Calculated properties

BaPdZnSn2 (P4/nmm) was studied in r2SCAN meta-GGA, where its width of hyperbolic range equals 0.00 eV and its mean interband ε2 from 800 to 2500 nm equals 29. Within r2SCAN meta-GGA, Zn4Cr (I4/m) is found to have a width of hyperbolic range of 0.00 eV and a mean interband ε2 from 800 to 2500 nm of 46. Within r2SCAN meta-GGA, Ni3SrSi2 (P63/mmc) is found to have a width of hyperbolic range of 1.30 eV and a mean interband ε2 from 800 to 2500 nm of 14. Within r2SCAN meta-GGA, Ga3Zn2Sr2 (C2/m) is found to have a width of hyperbolic range of 0.00 eV and a mean interband ε2 from 800 to 2500 nm of 28. InZn4Pt3La2 (P-4m2) was studied in r2SCAN meta-GGA, where its width of hyperbolic range equals 0.00 eV and its mean interband ε2 from 800 to 2500 nm equals 38. CuPt2Pd6 (C2/m) was studied in r2SCAN meta-GGA, where its width of hyperbolic range equals 0.00 eV and its mean interband ε2 from 800 to 2500 nm equals 52. Within r2SCAN meta-GGA, InPt2MgBa (I-4m2) is found to have a width of hyperbolic range of 0.00 eV and a mean interband ε2 from 800 to 2500 nm of 30. Ir2Y3Si4 (C2/m) was studied in r2SCAN meta-GGA, where its width of hyperbolic range equals 0.00 eV and its mean interband ε2 from 800 to 2500 nm equals 30. TaTi2HfN4 (P2/m) was studied in r2SCAN meta-GGA, where its width of hyperbolic range equals 0.00 eV and its mean interband ε2 from 800 to 2500 nm equals 14. Within r2SCAN+rVV10, IrSr2Si (R3m) is found to have a width of hyperbolic range of 0.18 eV and a mean interband ε2 from 800 to 2500 nm of 13. Within r2SCAN meta-GGA, ScZrCu10 (Pmmm) is found to have a width of hyperbolic range of 0.00 eV and a mean interband ε2 from 800 to 2500 nm of 49. Within r2SCAN meta-GGA, SnNi3Ca2Ge (Pmma) is found to have a width of hyperbolic range of 0.00 eV and a mean interband ε2 from 800 to 2500 nm of 31. Within r2SCAN meta-GGA, Zr3Pd2 (P4/mbm) is found to have a width of hyperbolic range of 0.00 eV and a mean interband ε2 from 800 to 2500 nm of 54. AuGa (Cmcm) was studied in r2SCAN meta-GGA, where its width of hyperbolic range equals 0.00 eV and its mean interband ε2 from 800 to 2500 nm equals 26. Within r2SCAN meta-GGA, InZnCa4 (C2/c) is found to have a width of hyperbolic range of 0.00 eV and a mean interband ε2 from 800 to 2500 nm of 42. Within r2SCAN meta-GGA, La2Ge3 (Immm) is found to have a width of hyperbolic range of 0.00 eV and a mean interband ε2 from 800 to 2500 nm of 33. Within r2SCAN meta-GGA, Ir6Zr5Mg (Immm) is found to have a width of hyperbolic range of 0.00 eV and a mean interband ε2 from 800 to 2500 nm of 33. PtNi4Sc5 (P4/mmm) was studied in r2SCAN meta-GGA, where its width of hyperbolic range equals 0.00 eV and its mean interband ε2 from 800 to 2500 nm equals 12. Within r2SCAN meta-GGA, Ca2Ag2In3 (C2/m) is found to have a width of hyperbolic range of 0.00 eV and a mean interband ε2 from 800 to 2500 nm of 41. Y2Al2Sn (Cmmm) was studied in r2SCAN meta-GGA, where its width of hyperbolic range equals 0.00 eV and its mean interband ε2 from 800 to 2500 nm equals 26. Au2Ag5Ca4 (P2/m) was studied in r2SCAN meta-GGA, where its width of hyperbolic range equals 0.00 eV and its mean interband ε2 from 800 to 2500 nm equals 24. Within r2SCAN meta-GGA, AgRh2Mg3 (Cmmm) is found to have a width of hyperbolic range of 0.00 eV and a mean interband ε2 from 800 to 2500 nm of 36. Zn7CuY2 (P-4m2) was studied in r2SCAN meta-GGA, where its width of hyperbolic range equals 0.00 eV and its mean interband ε2 from 800 to 2500 nm equals 33. Ba3LaO4 (I4/mmm) was studied in r2SCAN meta-GGA, where its width of hyperbolic range equals 0.00 eV and its mean interband ε2 from 800 to 2500 nm equals 1.7.